| compound | system | functional | result |
|---|---|---|---|
| pre-reaction complex of the gas-phase ligand exchange Al(CH₃)₂Cl + SiH₂Cl₂ → Al(CH₃)Cl₂ + SiH₂ClCH₃ | singlet | ωB97X-D3(BJ) | entropy change from the isolated reactants at 298 K and 1 bar -158.0 J/(mol K); Hirshfeld partial charge summed over the first reactant's atoms -0.17 e |
| exit-channel complex of the gas-phase MoO₂Cl₂ + AlH₃ → MoH(O)₂Cl + AlH₂Cl ligand exchange | singlet | ωB97X-D3(BJ) | entropy change from the isolated reactants at 298 K and 1 bar -148.2 J/(mol K); length of the extra oxygen-aluminum bond connecting the two reaction partners 1.82 angstrom; O-Al MBO (additional reactant–reactant bond) 0.72; Hirshfeld partial charge summed over the first reactant's atoms -0.01 e |
| exit-channel complex of the gas-phase AlH(CH₃)₂ + AlI₃ → AlH(CH₃)I + Al(CH₃)I₂ ligand exchange | singlet | ωB97X-D3(BJ) | entropy change from the isolated reactants at 298 K and 1 bar -170.1 J/(mol K); d(Al–Al) of the additional bond between the reactants 2.84 angstrom; MBO(Al–Al) for the extra bond between the two reactants 0.20; length of the extra aluminum-iodine bond connecting the two reaction partners 2.62 angstrom; Al-I MBO (additional reactant–reactant bond) 0.68; length of the extra hydrogen-aluminum bond connecting the two reaction partners 1.70 angstrom |
| reactant complex for MoOF₄(g) + SiH(OSiH₃)₃(g) → MoO(Si(OSiH₃)₃)F₃(g) + HF(g) | singlet; second reactant: a molecular model of a hydride; surface modeled: silica | ωB97X-D3(BJ) | entropy change from the isolated reactants at 298 K and 1 bar -176.4 J/(mol K); length of the extra molybdenum-oxygen bond connecting the two reaction partners 2.40 angstrom; Mo-O MBO (additional reactant–reactant bond) 0.22; Hirshfeld partial charge summed over the first reactant's atoms -0.03 e |
| an intermediate of the gas-phase ligand exchange GaF3 + BH3 → GaHF2 + BH2F | singlet, with both the old and the new bonds | ωB97X-D3(BJ) | entropy change from the isolated reactants at 298 K and 1 bar -134.6 J/(mol K); length of the extra gallium-boron bond connecting the two reaction partners 2.33 angstrom; Ga-B MBO (additional reactant–reactant bond) 0.22; Hirshfeld partial charge summed over the first reactant's atoms 0.05 e |
| reactant complex of the gas-phase ligand exchange Si(CH3)3(N(CH3)2) + SiH2Cl2 → SiCl(CH3)3 + SiH2ClN(CH3)2 | singlet | ωB97X-D3(BJ) | entropy change from the isolated reactants at 298 K and 1 bar -193.0 J/(mol K); Hirshfeld partial charge summed over the first reactant's atoms 0.19 e |
| the reactant complex of the gas-phase protolysis Ir(MeCp)(chd) + HCl → Ir(chd)Cl + MeCpH | singlet; MeCpH: 1-methylcyclopentadiene, chd: 1,3-cyclohexadiene | ωB97X-D3(BJ) | entropy change from the isolated reactants at 298 K and 1 bar -131.3 J/(mol K); Hirshfeld partial charge summed over the first reactant's atoms 0.06 e |
| the reactant complex of the gas-phase oxidative addition CuCl + HCl → CuHCl2 | singlet | ωB97X-D3(BJ) | entropy change from the isolated reactants at 298 K and 1 bar -113.3 J/(mol K); Hirshfeld partial charge summed over the first reactant's atoms -0.21 e |
| pre-reaction complex of the gas-phase protolysis AlF₃ + HCl → AlClF₂ + HF | singlet | ωB97X-D3(BJ) | entropy change from the isolated reactants at 298 K and 1 bar -109.2 J/(mol K); Hirshfeld partial charge summed over the first reactant's atoms -0.30 e |
| ligand-transfer intermediate in the gas-phase reaction ScCl₃ + Al(CH₃)₃ → Sc(CH₃)Cl₂ + Al(CH₃)₂Cl | singlet, with both the old and the new bonds | ωB97X-D3(BJ) | entropy change from the isolated reactants at 298 K and 1 bar -172.2 J/(mol K); Hirshfeld partial charge summed over the first reactant's atoms -0.06 e |
| the reactant complex of the gas-phase ligand exchange Ti(CH3)Cl3 + BH3 → TiHCl3 + BH2CH3 | singlet | ωB97X-D3(BJ) | entropy change from the isolated reactants at 298 K and 1 bar -152.1 J/(mol K); length of the extra titanium-boron bond connecting the two reaction partners 2.25 angstrom; Ti-B MBO (additional reactant–reactant bond) 0.43; length of the extra titanium-hydrogen bond connecting the two reaction partners 2.01 angstrom; Ti-H MBO (additional reactant–reactant bond) 0.24; length of the extra chlorine-boron bond connecting the two reaction partners 1.91 angstrom |
| reactant-complex minimum on the gas-phase potential energy surface for MoOF₄ + cyclo[CH₂SiH₂CH₂SiH₂] → MoO(CH₂SiH₂CH₂SiH₂F)F₃ | singlet; second reactant: a molecular model of a carbosilane ring of two Si; surface modeled: a low-k organosilicate | ωB97X-D3(BJ) | entropy change from the isolated reactants at 298 K and 1 bar -156.8 J/(mol K); length of the extra molybdenum-silicon bond connecting the two reaction partners 3.50 angstrom; Mo-Si MBO (additional reactant–reactant bond) 0.12; length of the extra molybdenum-hydrogen bond connecting the two reaction partners 2.29 angstrom; Mo-H MBO (additional reactant–reactant bond) 0.18; Hirshfeld partial charge summed over the first reactant's atoms -0.03 e |